## α-quartz SiO2(0001) with 9.7 geminal silanols per nm², etch step (*O)2SiF(OH) + HF(g) + NH3(g) → (*O)2SiF2 + H2O(g) + NH3(g) (HF replacing OH, with NH3 as the proton's relay), 1.44 nm² cell
HSE06-D3(BJ)//r2SCAN+rVV10 results
remark: r2SCAN+rVV10 missed its lab check on barriers; a higher saddle may lie on the way; a proton is already shared or passed in the adsorbed state; the saddle covers only a later part of the step; the saddle may be that of another motion
E_act (adsorbed reactants → TS): 0.76 eV

## H-terminated Si0.5Ge0.5(100)-(2×1) with one H per dimer atom, etch step (*Si)2(*SiH)Ge(OH) + H2O(g) + H2O(g) → (*Si)2Ge(OH)2 + *SiH2 + H2O(g) (H2O breaking the Ge-Si dimer bond, with a second H2O as the proton's relay), Ge site, starting coordination 1 O (1.81 Å) + 3 Si (2.40, 2.41, 2.46 Å), rupture of the 2.46 Å bond, lateral cell area 1.22 nm²
RPBE//r2SCAN+rVV10 results
remark: r2SCAN+rVV10 missed its lab check on barriers; a lower path may exist; one random arrangement of the alloy; the saddle may be that of another motion
E_act (adsorbed reactants → TS): 1.53 eV
saddle-point energy relative to the separated-reactant asymptote: 1.45 eV
energy barrier for the back reaction from the adsorbed product complex: 1.17 eV

## clean Ge(111)-2×2 adatom surface, reaction Si3H8(g) → SiH(SiH3)2* + H* (dissociative adsorption; SiH(SiH3)2 goes to the Ge rest atom and H to the Ge adatom) at an adatom and the nearest rest atom (bare Ge and bare Ge), 1.66 nm² simulation cell
HSE06-D3(BJ)//r2SCAN+rVV10 results
remark: r2SCAN+rVV10 missed its lab check on barriers
barrier height referenced to the adsorbed state: 0.72 eV
ΔE_TS with reactants at infinite separation as reference: 0.02 eV
backward reaction barrier: 0.72 eV
overall activation energy, largest rise from any state to a later one: 0.72 eV

## otherwise clean AlN(10-10), reaction OH* → O* + H* (decomposition of an adsorbed fragment; the group's H moves to a surface N atom that is three or more bonds from its site, and its O atom bonds to a surface Al atom that is two bonds from its site) at two bonded surface atoms (Al-OH and N-H), 1.23 nm² cell
r2SCAN+rVV10 results
remark: this method missed its lab check on barriers
reaction barrier: 1.29 eV
ΔE‡_rev: 1.13 eV

## Si(100)-(2×1), with one F on each dimer atom, etch step F2(g) → 2 F (together on the site's own Sn), with the surface's Si-Sn parted, and Si-F formed, and Sn-F parted (the first reaction of F2 near the Sn-Si dimer bond of (*Si)2(*SiF)SnF; Sn in place of the reacting Si atom), 1.18 nm² cell
r2SCAN+rVV10 results
remark: this method missed its lab check on barriers; another bond may react more easily; no saddle was found
activation energy E_a referenced to the path's starting point: 0.00 eV

## (0001)-oriented beta-Si3N4 with surface concentrations of 6.0 NH2/nm2 and 6.0 NH/nm2, reaction N-H* + SiH3Me → N-SiH2Me* + H2 (first ligand exchange), computational cell spanning 1.50 nm^2
HSE06-D3(BJ)//r2SCAN+rVV10 with a CCSD(T) cluster correction results
remark: r2SCAN+rVV10 missed its lab check on barriers
E_act (adsorbed reactants → TS): 1.61 eV
saddle-point energy relative to the reactant asymptote: 1.28 eV
back-reaction barrier from the surface-bound products: 2.09 eV
overall energy barrier including desorption (largest rise from any state to a subsequent one): 1.61 eV